{"formula": "(110)-oriented AlPdIrZr surface", "sg": "F-43m", "case": "9.0 Å film", "xc": "r2SCAN+rVV10", "density of electronic states g(E) within roughly 0.2 eV on either side of the Fermi level [states/eV per atom]": 0.592}
{"formula": "CuO", "sg": "P42/mmc", "case": "under +1.5% of biaxial strain in the (001) plane", "xc": "revTPSS", "density of electronic states g(E) within roughly 0.4 eV on either side of the Fermi level [states/eV per atom]": 0.554}
{"formula": "Ba2RhIr3Sn4", "sg": "P-4m2", "case": "neutral Rh-on-Sn antisite (site 1 of 3), 30-atom cell", "xc": "HSE06", "density of electronic states g(E) within roughly 0.4 eV on either side of the Fermi level [states/eV per atom]": 0.479}
{"formula": "(110)-oriented MoAlZrN3 surface", "sg": "I4mm", "case": "4.3 Å film", "xc": "r2SCAN", "mean nearest-neighbour distance [Å]": 2.033, "film thickness t from the outermost nuclear positions [Å]": 2.441, "shortest interatomic distance d_min [Å]": 1.937}
{"formula": "Pt7Ag5", "sg": "P2/m", "xc": "r2SCAN", "a-axis lattice constant [Å]": 6.301, "lattice parameter b [Å]": 4.004, "c-axis length [Å]": 7.985, "density [g/cm3]": 16.54, "mean nearest-neighbour distance [Å]": 2.783, "cell angle beta (conventional cell) [deg]": 108.3}
{"formula": "Ba2WO5", "sg": "Pnma", "xc": "r2SCAN", "E_form [eV/atom]": -3.0}
{"formula": "IrLi2Na2O4", "sg": "C2/m", "case": "neutral O vacancy (VO) (3-fold site), 27-atom cell, from the pure elements", "xc": "r2SCAN", "formation energy E_f [eV]": 3.7}
{"formula": "Sc4BBrCl4", "sg": "C2/m", "case": "neutral Cl vacancy (VCl) (4-fold site), 30-atom cell", "xc": "r2SCAN", "average outward movement of the atoms coordinating the defect site [Å]": -0.087, "maximum atomic displacement in the host lattice [Å]": 0.108}
{"formula": "Fe2HfSr3O9", "sg": "P-3m1", "case": "Mn on the Fe site (MnFe), 1 in 6", "xc": "PBEsol", "remark": "doubtful", "substitutional energy [eV]": -1.4}
{"formula": "AlMn8NbHf2", "sg": "P3m1", "xc": "PBEsol", "density of electronic states g(E) within roughly 0.4 eV on either side of the Fermi level [states/eV per atom]": 1.221, "near-E_F spin polarization [%]": 2.75, "largest atomic spin magnetic moment [μ_B]": 0.524}
{"formula": "HgZnSe2", "case": "(100) film, about 11 Å thick ({10-10} on the underlying hexagonal axes)", "xc": "HSEsol", "calculated smallest valence-to-conduction band gap at the same k-point [eV]": 1.661}
{"formula": "AlGaMgSe2Te2", "sg": "C2", "xc": "MS2", "remark": "doubtful: it includes the strain energy of another functional's geometry", "E_form [eV/atom]": -0.8}
{"formula": "BeSrAsH", "sg": "P4/nmm", "xc": "r2SCAN", "a-axis lattice constant [Å]": 3.908, "c-axis length [Å]": 8.947}
{"formula": "NpFe2Si2", "sg": "I4/mmm", "xc": "PBEsol+SOC", "net magnetic moment μ [μ_B/atom]": 0.4}
{"formula": "Ir4Ni", "sg": "I4/m", "xc": "HSE06", "calculated band gap [eV]": 0.0}
{"formula": "(100)-oriented Zn3Cd3S4Se2 surface", "sg": "C2", "case": "18.1 Å film", "xc": "r2SCAN+SOC", "VBM depth below vacuum [eV]": 6.1}